First-principles data

compound, symmetry, method, remark, enthalpy of formation [eV atom⁻¹], expt.
cinnabar (HgS), P3221, rev-vdW-DF2, -, -0.20, "formation enthalpy = -58.2 kJ/mol (α (cinnabar), 298 K)"
trigonal TaVSiC3, P3m1, DFT-PBEsol, -, 0.07, -
tetragonal Na2HgSiS4, I-42m, MS1, -, -0.83, -
monoclinic SrSn5Te6, C2/m, PET-OMat-S (machine-learned potential), -, -0.52, -
tetragonal Sc2SbTe, P4/mmm, WC, -, -1.12, -
tetragonal CdLa2N2, I4/mmm, WC, doubtful: it includes the strain energy of another functional's geometry, -1.19, -
tetragonal EuLa2O4I, P4/mmm, DFT-HSE06, -, -3.12, -
tetragonal In4NPAs2, P-42m, DFT-HSE06, -, -0.11, -